- Zr6TiGeO16 [C2]: SevenNet-l3i5+D3(BJ) (machine-learned potential) softest optical mode frequency at q = 0 (negative if unstable) 47.94 cm^-1
- yttrium monotelluride (YTe) [P-6m2]: MACE-MPA-0 (machine-learned potential) softest optical mode frequency at q = 0 (negative if unstable) 135.2 cm^-1
- Zn2ScAl3O8 [R-3m]: GGA-PBEsol softest optical mode frequency at q = 0 (negative if unstable) 166.4 cm^-1, direction-averaged optical dielectric constant 3.791, n∞ (orientational average) 1.947, optical birefringence (extraordinary minus ordinary) 0.076
- wurtzite cadmium sulphide [P6_3mc], shear strain of +2.25% between the [11-20] and [0001] directions: r²SCAN softest optical mode frequency at q = 0 (negative if unstable) 42.35 cm^-1
- cubic titanium dihydride, uniaxially strained by -1.2% along [111]: LDA softest optical mode frequency at q = 0 (negative if unstable) 1162 cm^-1
- Ni7Au [Fm-3m]: MACE-MPA-0 (machine-learned potential) softest optical mode frequency at q = 0 (negative if unstable) 93.84 cm^-1
- CdIn2SnO6 [P-6m2]: SevenNet-l3i5 (machine-learned potential) softest optical mode frequency at q = 0 (negative if unstable) -131.2 cm^-1
- anatase-type stannic oxide, biaxially strained by +1.2% in the (001) plane: GGA-PBEsol softest optical mode frequency at q = 0 (negative if unstable) 142.5 cm^-1, direction-averaged optical dielectric constant 4.237, n∞ (orientational average) 2.058 [experiment: unstrained SnO2 (rutile, P42/mnm): electronic permittivity 4 (directional average); unstrained SnO2 (tetragonal, P42/mnm): refractive index 1.997 (293 K)]
- Ga2PAs [P3m1]: PET-OMat-S (machine-learned potential) softest optical mode frequency at q = 0 (negative if unstable) 60.49 cm^-1
- alpha-tin(II) sulfide, biaxially strained by -2.4% in the (100) plane: rVV10 softest optical mode frequency at q = 0 (negative if unstable) 33.00 cm^-1
- CaF2-type nickel disilicide, (001) in-plane biaxial strain of +3%, no out-of-plane cell relaxation: GFN1-xTB (tight binding) softest optical mode frequency at q = 0 (negative if unstable) 117.1 cm^-1
- Sc3InN4 [C2/m]: GGA-PBEsol softest optical mode frequency at q = 0 (negative if unstable) 133.8 cm^-1, direction-averaged optical dielectric constant 9.693